DFT results

Within r²SCAN, a Re atom occupying a Si lattice site (ReSi) in 4H-SiC (P63mc) (Wyckoff 2b site, 4-fold coordinated by C, mean neighbour distance 1.89 Å) (remark: the spin is unsure) is found to have a no. of unpaired e⁻ (charge +3) of 0.0, a no. of unpaired e⁻ (charge +2) of 1, a no. of unpaired e⁻ (charge +1) of 2, a no. of unpaired e⁻ (charge 0) of 1, a no. of unpaired e⁻ (charge -1) of 0.0 and an on-site magnetic moment of Re in the +2 charge state, integrated over the PAW sphere of 0.75 μB. Within r²SCAN, an Ir substitutional (IrGe) in Ge-I (remark: the spin is unsure) is found to have a no. of unpaired e⁻ (charge +1) of 0.0, a no. of unpaired e⁻ (charge 0) of 1, a no. of unpaired e⁻ (charge -1) of 0.0 and an on-site magnetic moment of Ir in the 0 charge state, integrated over the PAW sphere of 0.27 μB. Mo on Al's site in In3AlAs4 (P-43m) (an ordered alloy) was studied in r²SCAN+rVV10 (remark: the spin is unsure), where its no. of unpaired e⁻ (charge +1) equals 2 and its on-site magnetic moment of Mo in the +1 charge state, integrated over the PAW sphere equals 1.64 μB. Within r²SCAN, Ge on Se's site in zinc-blende ZnSe (F-43m) (remark: the spin is unsure) is found to have a no. of unpaired e⁻ (charge +2) of 0.0, a no. of unpaired e⁻ (charge -1) of 1 and a no. of unpaired e⁻ (charge -2) of 0.0. Within r²SCAN, Co at an interstitial site (Co_i) in 2H-AlN (remark: a lower state may be missing) is found to have a no. of unpaired e⁻ (charge +3) of 0.0, a no. of unpaired e⁻ (charge +1) of 2, a no. of unpaired e⁻ (charge 0) of 1, a no. of unpaired e⁻ (charge -1) of 0.0, an on-site magnetic moment of Co in the +1 charge state, integrated over the PAW sphere of 1.74 μB and an on-site magnetic moment of Co in the 0 charge state, integrated over the PAW sphere of 0.91 μB. Within r²SCAN, a Hf atom occupying a Mg lattice site (HfMg) in rutile MgF2 (P42/mnm) (remark: the spin is unsure) is found to have a no. of unpaired e⁻ (charge +2) of 0.0, a no. of unpaired e⁻ (charge +1) of 1, a no. of unpaired e⁻ (charge 0) of 2, a no. of unpaired e⁻ (charge -1) of 1, an on-site magnetic moment of Hf in the +1 charge state, integrated over the PAW sphere of 0.71 μB and an on-site magnetic moment of Hf in the 0 charge state, integrated over the PAW sphere of 1.19 μB. Within r²SCAN, F at an interstitial site (F_i) in wurtzite ZnO (remark: a lower state may be missing) is found to have a no. of unpaired e⁻ (charge 0) of 1 and a no. of unpaired e⁻ (charge -1) of 0.0. Within r²SCAN, H at an interstitial site (H_i) in cubic diamond (C) is found to have a no. of unpaired e⁻ (charge +1) of 0.0, a no. of unpaired e⁻ (charge 0) of 1, a no. of unpaired e⁻ (charge -1) of 0.0 and an on-site magnetic moment of H in the 0 charge state, integrated over the PAW sphere of 0.04 μB. Within r²SCAN, F at an interstitial site (F_i) in cuprite Cu2O (remark: a lower state may be missing) is found to have a no. of unpaired e⁻ (charge 0) of 1 and a no. of unpaired e⁻ (charge -1) of 0.0. A Ca atom occupying an In lattice site (CaIn) in ZnInGaO4 (R3m) was studied in r²SCAN, where its no. of unpaired e⁻ (charge 0) equals 1 and its no. of unpaired e⁻ (charge -1) equals 0.0. Within r²SCAN, interstitial Ti in GaAl7N8 (Cm) (an ordered alloy) (remark: the spin is unsure; a lower state may be missing) is found to have a no. of unpaired e⁻ (charge +4) of 0.0, a no. of unpaired e⁻ (charge +3) of 1, a no. of unpaired e⁻ (charge +2) of 2, a no. of unpaired e⁻ (charge 0) of 2, a no. of unpaired e⁻ (charge -1) of 1 and a no. of unpaired e⁻ (charge -2) of 0.0. A Zn atom occupying a Ti lattice site (ZnTi) in anatase TiO2 was studied in r²SCAN (remark: the spin is unsure), where its no. of unpaired e⁻ (charge +1) equals 1, its no. of unpaired e⁻ (charge 0) equals 0.0 and its no. of unpaired e⁻ (charge -2) equals 0.0. Within r²SCAN+rVV10, a Sn atom occupying a S lattice site (SnS) in CdI2-type HfS2 (remark: the spin is unsure) is found to have a no. of unpaired e⁻ (charge +4) of 0.0 and a no. of unpaired e⁻ (charge +2) of 2. Ti at an interstitial site (Ti_i) in ferroelectric orthorhombic ZrO2 was studied in r²SCAN (remark: the spin is unsure; a lower state may be missing), where its no. of unpaired e⁻ (charge +4) equals 0.0, its no. of unpaired e⁻ (charge +3) equals 1, its no. of unpaired e⁻ (charge +2) equals 2, its no. of unpaired e⁻ (charge +1) equals 1, its no. of unpaired e⁻ (charge 0) equals 0.0 and its on-site magnetic moment of Ti in the +3 charge state, integrated over the PAW sphere equals 0.63 μB. Zn at an interstitial site (Zn_i) in α-Si3N4 was studied in r²SCAN (remark: the spin is unsure; a lower state may be missing; the guest may have taken a host atom's site), where its no. of unpaired e⁻ (charge -3) equals 1, its no. of unpaired e⁻ (charge -4) equals 0.0 and its on-site magnetic moment of Zn in the -3 charge state, integrated over the PAW sphere equals 0.02 μB. Within r²SCAN, a B atom occupying an O lattice site (BO) in HfO2 (Pca21) (site 4a, local environment Hf: 3, O: 1, mean bond length at the site 2.21 Å) is found to have a no. of unpaired e⁻ (charge -3) of 0.0, an on-site magnetic moment of B in the +2 charge state, integrated over the PAW sphere of 0.25 μB and an on-site magnetic moment of B in the 0 charge state, integrated over the PAW sphere of 0.28 μB. Within r²SCAN+rVV10, interstitial Ru in wurtzite CdS (P63mc) (remark: the spin is unsure; a lower state may be missing) is found to have a no. of unpaired e⁻ (charge +3) of 1, a no. of unpaired e⁻ (charge +2) of 0.0, a no. of unpaired e⁻ (charge +1) of 3, a no. of unpaired e⁻ (charge 0) of 2, an on-site magnetic moment of Ru in the +3 charge state, integrated over the PAW sphere of 0.87 μB and an on-site magnetic moment of Ru in the +1 charge state, integrated over the PAW sphere of 2.25 μB. Rh on Ge's site in zinc-blende GeSi (F-43m) was studied in r²SCAN, where its no. of unpaired e⁻ (charge +1) equals 0.0, its no. of unpaired e⁻ (charge 0) equals 1, its no. of unpaired e⁻ (charge -1) equals 0.0 and its on-site magnetic moment of Rh in the 0 charge state, integrated over the PAW sphere equals 0.21 μB. Co on Si's site in diamond cubic Si (Fd-3m) was studied in r²SCAN, where its no. of unpaired e⁻ (charge +1) equals 0.0, its no. of unpaired e⁻ (charge 0) equals 1 and its on-site magnetic moment of Co in the 0 charge state, integrated over the PAW sphere equals 0.77 μB. Within r²SCAN+rVV10, a Bi atom occupying an In lattice site (BiIn) in cubic InP (F-43m) is found to have a no. of unpaired e⁻ (charge +2) of 0.0, a no. of unpaired e⁻ (charge +1) of 1, a no. of unpaired e⁻ (charge 0) of 0.0 and an on-site magnetic moment of Bi in the +1 charge state, integrated over the PAW sphere of 0.00 μB. Within r²SCAN+rVV10, Si at an interstitial site (Si_i) in h-BN (remark: the spin is unsure; a lower state may be missing) is found to have a no. of unpaired e⁻ (charge +2) of 0.0, a no. of unpaired e⁻ (charge +1) of 1, a no. of unpaired e⁻ (charge 0) of 2, a no. of unpaired e⁻ (charge -1) of 1, a no. of unpaired e⁻ (charge -2) of 0.0 and a no. of unpaired e⁻ (charge -3) of 1. An In atom occupying a Mg lattice site (InMg) in normal spinel MgAl2O4 was studied in r²SCAN, where its no. of unpaired e⁻ (charge +1) equals 0.0, its no. of unpaired e⁻ (charge 0) equals 1, its no. of unpaired e⁻ (charge -1) equals 0.0 and its on-site magnetic moment of In in the 0 charge state, integrated over the PAW sphere equals 0.28 μB. Within r²SCAN, a W atom occupying an Al lattice site (WAl) in CuAu-ordered Ga0.5Al0.5As (ordered alloy) (remark: the spin is unsure) is found to have a no. of unpaired e⁻ (charge +1) of 2, a no. of unpaired e⁻ (charge 0) of 1, a no. of unpaired e⁻ (charge -1) of 0.0, an on-site magnetic moment of W in the +1 charge state, integrated over the PAW sphere of 1.58 μB and an on-site magnetic moment of W in the 0 charge state, integrated over the PAW sphere of 0.82 μB. Within r²SCAN, Rh on Ge's site in GeSi3 (P-4m2) (an ordered alloy) (remark: the spin is unsure) is found to have a no. of unpaired e⁻ (charge +1) of 0.0, a no. of unpaired e⁻ (charge 0) of 1, a no. of unpaired e⁻ (charge -1) of 0.0 and an on-site magnetic moment of Rh in the 0 charge state, integrated over the PAW sphere of 0.22 μB. Within r²SCAN, a P atom occupying an O lattice site (PO) in rutile GeO2 (P42/mnm) is found to have a no. of unpaired e⁻ (charge +5) of 0.0, a no. of unpaired e⁻ (charge +3) of 0.0, a no. of unpaired e⁻ (charge 0) of 1, a no. of unpaired e⁻ (charge -1) of 0.0 and an on-site magnetic moment of P in the 0 charge state, integrated over the PAW sphere of 0.42 μB. Within r²SCAN, a Ti atom occupying a Ce lattice site (TiCe) in ceria (CeO2) (Fm-3m) is found to have a no. of unpaired e⁻ (charge +4) of 0.0, a no. of unpaired e⁻ (charge +3) of 1, a no. of unpaired e⁻ (charge +2) of 0.0, a no. of unpaired e⁻ (charge 0) of 0.0 and an on-site magnetic moment of Ti in the +3 charge state, integrated over the PAW sphere of -0.02 μB. Within r²SCAN+rVV10, a Co atom occupying a Zn lattice site (CoZn) in zinc-blende ZnTe is found to have a no. of unpaired e⁻ (charge 0) of 3, a no. of unpaired e⁻ (charge -1) of 2, an on-site magnetic moment of Co in the 0 charge state, integrated over the PAW sphere of 2.35 μB and an on-site magnetic moment of Co in the -1 charge state, integrated over the PAW sphere of 1.84 μB. C on Sb's site in rhombohedral Sb2Te3 (R-3m) was studied in r²SCAN+rVV10, where its no. of unpaired e⁻ (charge +1) equals 0.0, its no. of unpaired e⁻ (charge 0) equals 1, its no. of unpaired e⁻ (charge -1) equals 0.0 and its on-site magnetic moment of C in the 0 charge state, integrated over the PAW sphere equals 0.16 μB. A Sn atom occupying a S lattice site (SnS) in molybdenite (MoS2) (P63/mmc) was studied in r²SCAN+rVV10 (remark: the spin is unsure), where its no. of unpaired e⁻ (charge +1) equals 1, its no. of unpaired e⁻ (charge 0) equals 2, its no. of unpaired e⁻ (charge -1) equals 1, its no. of unpaired e⁻ (charge -2) equals 0.0, its on-site magnetic moment of Sn in the +1 charge state, integrated over the PAW sphere equals 0.11 μB and its on-site magnetic moment of Sn in the 0 charge state, integrated over the PAW sphere equals 0.18 μB. Within r²SCAN, Ge on Al's site in Al7BN8 (Cm) (an ordered alloy, on the 4b site with 4 N neighbours at a mean 1.88 Å) (remark: a lower state may be missing) is found to have a no. of unpaired e⁻ (charge +1) of 0.0 and a no. of unpaired e⁻ (charge -1) of 0.0. Cr on W's site in 2H-WSe2 (P63/mmc) was studied in r²SCAN+rVV10, where its no. of unpaired e⁻ (charge -1) equals 1 and its on-site magnetic moment of Cr in the -1 charge state, integrated over the PAW sphere equals 1.84 μB. Zn on Y's site in cubic Y2O3 (Ia-3) (on the 24d site with 6 O neighbours at a mean 2.28 Å) was studied in r²SCAN (remark: the spin is unsure), where its no. of unpaired e⁻ (charge +2) equals 1, its no. of unpaired e⁻ (charge 0) equals 1, its no. of unpaired e⁻ (charge -1) equals 0.0, its no. of unpaired e⁻ (charge -3) equals 0.0 and its on-site magnetic moment of Zn in the +2 charge state, integrated over the PAW sphere equals 0.01 μB.